According to r2SCAN+rVV10, Sr$_{5}$Bi$_{3}$ [P6$_{3}$/mcm] (remark: the magnetic order is undecided) has a net magnetic moment of 0.12 μB per atom.
At the DFT-r2SCAN level, Nb$_{4}$Mo$_{7}$Au$_{6}$Si$_{20}$ [I4/mmm] shows a net magnetic moment of 0.00 μB per atom.
According to DFT-r2SCAN, HgBeF4 [I41/a] has a net magnetic moment of 0.00 μB per atom.
According to DFT-r2SCAN, LiCa$_{3}$YO$_{5}$ [C2] has a net magnetic moment of 0.00 μB per atom.
According to DFT-r2SCAN, Hf$_{5}$PdGe$_{2}$ [Cmcm] has a net magnetic moment of 0.00 μB per atom.
According to DFT-r2SCAN, ordered ScHf$_{0.5}$Ti$_{0.5}$Ir$_{2}$ [Pm] has a net magnetic moment of 0.00 μB per atom.
According to DFT-r2SCAN, PaVO$_{5}$ [Pbcm] has a net magnetic moment of 0.00 μB per atom.
According to DFT-r2SCAN, Co$_{3}$IrPd$_{4}$ [P4mm] has a net magnetic moment of 1.05 μB per atom.
According to r2SCAN+U, tetragonal strontium titanium oxide [I4/mcm] has a net magnetic moment of 0.00 μB per atom.
At the r2SCAN+rVV10 level, silicon diselenide [P2$_{1}$/c] shows a net magnetic moment of 0.00 μB per atom.
According to r2SCAN+rVV10, MgHg$_{2}$Se$_{2}$S [Cmc2$_{1}$] has a net magnetic moment of 0.00 μB per atom.
According to DFT-r2SCAN, Cs2ZrW3O12 [P4332] has a net magnetic moment of 0.00 μB per atom.
According to DFT-HSE06, Sr$_{3}$Sc$_{2}$O$_{5}$F$_{2}$ [I4/mmm] has a net magnetic moment of 0.00 μB per atom.
At the r2SCAN+rVV10 level, ordered Cu$_{3}$Te$_{1.5}$S$_{0.5}$ [P222] shows a net magnetic moment of 0.00 μB per atom.
At the DFT-r2SCAN level, AcCo$_{2}$Si$_{2}$ [P2$_{1}$/c] shows a net magnetic moment of 0.00 μB per atom.
According to DFT-r2SCAN, Ba$_{4}$Al$_{6}$O$_{12}$(O$_{2}$) [Fmm2] has a net magnetic moment of 0.00 μB per atom.
At the DFT-r2SCAN level, RbAgZrSeS2 [Cmcm] shows a net magnetic moment of 0.00 μB per atom.
At the DFT-r2SCAN level, CsCl-type TaW shows a net magnetic moment of 0.00 μB per atom.
According to DFT-r2SCAN, NaLa2S3 [P-3m1] has a net magnetic moment of 0.00 μB per atom.
According to DFT-r2SCAN, Sc$_{2}$Hf$_{5}$Ti$_{2}$N$_{10}$ [Cmcm] has a net magnetic moment of 0.00 μB per atom.
At the DFT-r2SCAN level, Ga$_{5}$V$_{4}$O$_{16}$(PO$_{4}$)·H$_{2}$O [P1] shows a net magnetic moment of 0.00 μB per atom.
At the r2SCAN+rVV10 level, AgMgZnAlTe$_{4}$ [I$\bar{4}$] shows a net magnetic moment of 0.00 μB per atom.
According to r2SCAN+rVV10, V$_{2}$W$_{3}$O$_{14}$ [R$\bar{3}$m] has a net magnetic moment of 0.00 μB per atom.
At the r2SCAN+rVV10 level, CoAlTe [C2/m] shows a net magnetic moment of 0.00 μB per atom.